Computed values

Within PBE0-D3(BJ), the gas-phase reaction NiCl2(OMe2) → NiCl2 + Me2O (remark: this method missed its lab check) is found to have a bond dissociation enthalpy at 298 K of 81.4 kJ/mol and a reaction entropy at 298 K and 1 bar of 125 J/(mol K).
the gas-phase oxidative addition Ir(acac)(CO)2 + HCl → IrH(acac)Cl(CO)2 (acac: acetylacetonate) was studied in ωB97M-V//ωB97X-D3(BJ) (remark: this method missed its lab check on transition metals' reaction enthalpies), where its reaction enthalpy at 298 K equals -44.0 kJ/mol, its Gibbs energy of reaction at 100 °C and 1 bar equals 8.4 kJ/mol, its Gibbs energy of reaction at 200 °C and 1 bar equals 22.9 kJ/mol, its Gibbs energy of reaction at 300 °C and 1 bar equals 37.3 kJ/mol and its Gibbs energy of reaction at 400 °C and 1 bar equals 51.7 kJ/mol.
the aqueous conversion of [Ce(C2H5O7P2)(OH)(H2O)5]⁻ (square antiprismatic, doublet, ligand bound by 2 phosphoryl O, protonated at alcohol O and phosphoryl O) to [Ce(C2H5O7P2)(OH)(H2O)4]⁻ (capped octahedral, doublet, ligand bound by 2 phosphoryl O, protonated at alcohol O and phosphoryl O) (balanced by liquid water; ligand, in any protonation state: 1-hydroxyethane-1,1-diphosphonate) was studied in r2SCAN-D4/SMD//B3LYP-D4 with no outer waters (remark: not checked against measurements; Ce's f orbital was held fixed, which can move it by several kJ/mol), where its standard Gibbs energy change at 25 °C equals 4.0 kJ/mol.
NO on 4H-SiC(0001) terminated by one H atom per surface Si atom (molecularly adsorbed at 1.02 per nm²) was studied in r2SCAN+rVV10 (remark: at best metastable, as a reacted form is lower in r2SCAN+rVV10), where its shortest nonbonded distance from adsorbate N to surface H equals 2.66 Å and its largest change in N-O bond length on adsorption equals 0.001 Å.
the protolytic elimination of HF from MoO2F2 + HCOOH to form MoO2(HCOO)F in the gas phase was studied in collision-limit rate theory on ωB97M-V//ωB97X-D3(BJ) (remark: this method missed its lab check on rates; no saddle was found, and the real rate may be far lower; a second search found a slower path, over a saddle), where its log10 of an upper bound on the reaction probability per collision (100 °C, high-pressure limit) equals -3.5, its log10 of an upper bound on the reaction probability per collision (200 °C, high-pressure limit) equals -3.1, its log10 of an upper bound on the reaction probability per collision (300 °C, high-pressure limit) equals -2.8 and its log10 of an upper bound on the reaction probability per collision (400 °C, high-pressure limit) equals -2.5.
Within transition-state theory on ωB97M-V//PBE0-D3(BJ), the gas-phase reaction TaCl4(OiPr) → TaHCl4 + Me2CO (remark: not checked against measurements; the saddle lies below the separated products; a structure keeps a stray imaginary mode) is found to have a log10 of the high-pressure rate constant in s⁻¹ (200 °C) of -4.7, a log10 of the high-pressure rate constant in s⁻¹ (300 °C) of -1.6 and a log10 of the high-pressure rate constant in s⁻¹ (400 °C) of 0.6.
Within DFT-r2SCAN, Ru (space group P63/mmc) (under a constant hydrostatic tension of 2 GPa, in shear on (0001) along [1-100], other stresses relaxed, stress and strain counted from the hydrostatic state) is found to have a strain normal to the plane (at 1.4% shear strain) of 0.0 %, a strain normal to the plane (at 3.5% shear strain) of 0.1 %, a strain normal to the plane (at 7% shear strain) of 0.4 %, a strain normal to the plane (at 10.5% shear strain) of 0.9 %, a strain normal to the plane (at 12.2% shear strain) of 1.1 % and a strain normal to the plane (at 14% shear strain) of 1.4 %.
Within transition-state theory on rev-vdW-DF2//r2SCAN+rVV10, tricarbonyl(trimethylenemethane)ruthenium adsorbed on clean (110) facet of W (cell footprint 1.13 nm², gas pressure set to 10 Pa) (remark: this method missed its lab check on desorption; the adsorbed molecule has a nearly broken bond) is found to have a log10 of the equilibrium fractional coverage by the intact molecule, ignoring reactions (250 °C) of 0.0.
Within r2SCAN+rVV10//rev-vdW-DF2, CN(ads) → C(ads) + N(ads) on Mo(321) (remark: the same calculation in rev-vdW-DF2 missed its lab check) is found to have an activation barrier from the adsorbed reactant of 1.22 eV.
Sb(Si) in β-Si3N4 (lowest formation energy configuration for each q) was studied in DFT-HSE06 (remark: not checked against measurements), where its relaxation volume (charge +1, Fermi level at the valence band top) equals 9.6 Å³, its relaxation volume (charge +1, Fermi level at the conduction band bottom) equals 11.9 Å³, its slope of the formation energy with tensile biaxial strain in the (001) plane (charge +1, Fermi level at the valence band top) equals -239 meV/%, its slope of the formation energy with tensile strain under uniaxial stress along [100] (charge +1, Fermi level at the valence band top, minimum over orientations) equals -82 meV/% and its slope of the formation energy with tensile strain under uniaxial stress along [100] (charge +1, Fermi level at the valence band top, maximum over orientations) equals -60 meV/%.
4H-SiC:Ga (P63mc, [Ga] = 1.3×10²¹ cm⁻³, 2.78% of C sites) (periodic neutral impurity centers of 3m symmetry, hexagonal site with a first shell of 4 Si, pristine r2SCAN lattice vectors, non-SOC calculation) was studied in LAK on r2SCAN geometries (remark: not checked against measurements; another form is close in energy, and other methods may prefer it), where its band velocity relative to the undoped band's (corrected for the array's band folding, valence band, at the level that one hole per dopant would reach) equals 0.92, its spectral weight kept by the unfolded band (valence band, at the level that one hole per dopant would reach) equals 74 %, its share of the band on Ga (valence band, at the level that one hole per dopant would reach) equals 0.6 % and its share of the band on the replaced atom before doping (valence band, at the level that one hole per dopant would reach) equals 2.1 %.
Within r2SCAN on r2SCAN+rVV10 geometries, an F atom (bonded to S; one of 5 alike) of intact adsorbed SF6 on bare, unpassivated (0001) surface of the α polymorph of Al2O3 (surface coverage 0.73 nm⁻²) is found to have a range of the initial-state F 1s shifts over the like atoms (highest less lowest) of 0.14 eV.
Within RPBE ΔSCF on r2SCAN+rVV10 geometries, a Ru atom (bonded to 7 C) of gaseous tricarbonyl(2,3-dimethylbutadiene)ruthenium (Ru(dmbd)(CO)3) (single molecule in vacuum) (remark: its lab check passed, but lacked some of these elements; less sure for a transition metal in a compound) is found to have a core-level Ru 3d5/2 binding-energy shift (relative to Ru bonded to 10 C in gaseous RuCp2) of 1.55 eV.
Within LAK on r2SCAN geometries, an O atom (bonded to 2 In, 1 Ga and 1 Zn; 3.81 Å from the defect) at interstitial H (charge -1; as H on metal; nearest metals In at 1.8 Å, Ga at 2.6 Å, Zn at 2.7 Å, Zn at 2.7 Å and In at 2.7 Å) in amorphous oxide with a metal composition of In:Ga:Zn = 2:1:1 (remark: such values missed their lab check; a learned potential made the glass; usually not the lowest form at this charge; includes a lasting rearrangement of the glass) is found to have a quadrupole coupling C_Q of ¹⁷O of 3.05 MHz.
Within DFT-PBEsol, perovskite SrTiO3:Ge (1 Ge_Ti per 8 f.u.) (stress-free, space group R3, pseudocubic axes a ≤ b ≤ c, single domain at 0 K and fixed strain) (remark: the same calculation in r2SCAN+rVV10 missed its lab check; a very soft mode makes the permittivity uncertain along one axis; functionals disagree over twofold along one direction; functionals disagree on whether it's polar; the cell is polar, so this may be a frozen ferroelectric's response; its symmetry isn't settled; omits the quantum motion that keeps real SrTiO3 non-polar) is found to have a mean static permittivity of 1260, a static permittivity along a of 1260, a static permittivity along b of 1260 and a static permittivity along c of 1260.
Within scalar-relativistic Hartree-Fock, the B–O pair (neutral atoms, isolated) (lowest-energy state found, with respect to the isolated atoms) (remark: not checked against measurements) is found to have an interaction energy (0.05 Å apart) of 8370.8 eV, an interaction energy (0.07 Å apart) of 5375.3 eV, an interaction energy (0.1 Å apart) of 3246.2 eV, an interaction energy (0.125 Å apart) of 2302.1 eV, an interaction energy (0.15 Å apart) of 1698.4 eV and an interaction energy (0.2 Å apart) of 997.1 eV.
the gas-phase dissociative ionization e⁻ + GaHEt → GaEt⁺ + H + 2 e⁻ was studied in ωB97M-V//ωB97X-D3(BJ) (remark: not checked against measurements), where its thermochemical threshold energy at 0 K equals 8.99 eV.
Within RPA+rSE@PBEsol//r2SCAN+rVV10, HNMe2 adsorbed on amorphous SiO2 with 4.1 OH per nm² (coverage 0.69 per nm², intact) (remark: the same calculation in CCSD(T)-corrected RPA+rSE missed its lab check; one small patch, and a learned potential made the glass; the surface is metastable, as it has a lower form; at best metastable, as a reacted form is lower in r2SCAN+rVV10) is found to have an adsorption energy (negative if bound) of -0.93 eV.
Pt(Zn) in ZnInGaO4 (space group #160) was studied in DD-RSH-CAM (remark: a further charge may be stable), where its lowest stable charge equals 0.00 e.
an O vacancy with added 2 H near the interface of amorphous Al2O3 on amorphous InGaZn4O7 (0.2 Å into the amorphous InGaZn4O7 from interface 2) was studied in HISS (remark: one site in one model; a metastable level in HSE06; includes a wider rearrangement of the stack; the same calculation in HSE06 missed its lab check), where its transition level above valence band of amorphous InGaZn4O7 (+1/0) equals 2.55 eV.
SrNi2As2 (space group #139) (r2SCAN-optimized geometry) was studied in DFT-PBEsol, where its ballistic conductance per area (across the (001) plane) equals 0.434 ×10¹⁵ S/m², its ballistic conductance per area (across the (100) plane) equals 0.718 ×10¹⁵ S/m², its ballistic conductance per area (across the (110) plane) equals 0.713 ×10¹⁵ S/m², its ballistic conductance per area (across the (101) plane) equals 0.695 ×10¹⁵ S/m² and its ballistic conductance per area (across the (111) plane) equals 0.701 ×10¹⁵ S/m².
the dissociation of adsorbed SiI2CH3 into adsorbed CH3 and SiI2 on the Si-terminated Mo3Si(110) surface was studied in optB88-vdW//rev-vdW-DF2 (remark: the same calculation in rev-vdW-DF2 missed its lab check), where its activation barrier from the adsorbed reactant equals 1.52 eV.
Within DFT-PBEsol, triclinic IrTe2 (space group P-1) (r2SCAN structure, axes a < b < c) (remark: without dispersion, so weakly bound layers or chains may lie too far apart) is found to have a mean Fermi velocity of 5.74 ×10⁵ m/s.
Within r2SCAN+rVV10, a freestanding (111)-oriented nonpolar Pbcn HfO2 thin film with a thickness of 5 cation layers ((a, b, c) = (4.9, 5.7, 5.2) Å for indexing, 2:1 F-for-O exchange on both faces, 2 O replaced per face per 48 Å² cell) (remark: not checked against measurements) is found to have a change from the bulk in the spacing between cation layers 1 and 2 (counted from the surface, mean of both faces) of 0.5 % and a change from the bulk in the spacing between cation layers 2 and 3 (counted from the surface, mean of both faces) of 0.1 %.
Within one-shot HSE06 on r2SCAN+rVV10 orbitals and geometries, a free-standing (210) film of 7 cation layers cut from antipolar orthorhombic (Pbca) ZrO2 (indexed on a 10.1 × 5.3 × 5.1 Å cell, bare) (remark: not checked against measurements; the k-mesh can miss a band edge) is found to have an ionisation energy (face with the higher vacuum level) of 6.34 eV, an ionisation energy (face with the lower vacuum level) of 6.21 eV, an electron affinity (face with the higher vacuum level) of 1.55 eV, an electron affinity (face with the lower vacuum level) of 1.43 eV and a theoretical band gap (counting any surface states) of 4.8 eV.
Within B2GP-PLYP-D3(BJ)//ωB97X-D3(BJ), the gas-phase ion-pair formation e⁻ + PMe2(iPr) → PMe(iPr)⁺ + CH3⁻ + e⁻ (remark: not checked against measurements) is found to have a thermochemical threshold energy at 0 K of 10.48 eV.
gaseous Mo(PF3)2⁺ (sextet, cation of: bis(trifluorophosphine)molybdenum) was studied in PBE0-D3(BJ)//ωB97X-D3(BJ) (remark: the doublet is spin-contaminated, so the true gap may differ much; a ground state's spin is unsure), where its electronic energy of the doublet relative to the sextet equals 0.70 eV.
Within r2SCAN+rVV10, the reaction F* + H* → HF(g) (recombinative desorption) at two bonded surface atoms (Si-F and Ge-H) on otherwise hydrogen-covered (110) surface of silicon (cell area 1.25 nm²) (remark: its k-points omit Γ, so the gap may be too wide) is found to have a theoretical gap of the thin slab with its surface states (before the step) of 2.08 eV, a theoretical gap of the thin slab with its surface states (at the transition state) of 1.85 eV and a theoretical gap of the thin slab with its surface states (after the step, with any gaseous product gone) of 1.13 eV.
Within r2SCAN+rVV10, the previously adsorbate-free (110) face of rutile-structure TiO2 in which 2 fluorine atoms take the place of each of 1.7 oxygen atoms per nm² (1.15 nm² supercell) (remark: a rebuilt layer, which a real surface needn't reach; sensitive to the slab's thickness) is found to have a mean Bader charge (added F bonded to 1 Ti) of -0.59 e and a mean F-Ti bond length (added F bonded to 1 Ti) of 1.752 Å.
Within ωB97X-D3(BJ), gaseous Ru(CO)3(NH3)⁺ (doublet, cation of: amminetricarbonylruthenium) is found to have a zero-point energy of 1.766 eV.
Within ωB97M-V//ωB97X-D3(BJ), gaseous Si(NEtMe)(OMe)2 (name: (ethylmethylamido)dimethoxosilicon) is found to have a Si 3p share of the extra electron's orbital in the relaxed anion of 42 %, a Si 3s share of the extra electron's orbital in the relaxed anion of 27 %, a O 2p share of the extra electron's orbital in the relaxed anion of 17 %, a C 2p share of the extra electron's orbital in the relaxed anion of 4 % and a root-mean-square radius of the extra electron's orbital in the relaxed anion of 1.8 Å.
The reaction MoCl5 → MoCl4* + Cl* at a full inhibitor layer of aniline (bound by aniline → C6H6N* + H*; 4.5 per nm²), less one molecule per cell, on bare C54-TiSi2(001) (1.57 nm² cell) was studied in optB88-vdW//r2SCAN+rVV10 (remark: not checked against measurements; its electronic state is in doubt; the inhibitors move aside, over an unknown barrier; the slab has a lower form), where its reaction energy (from the separated reactants to the adsorbed products) equals -2.30 eV.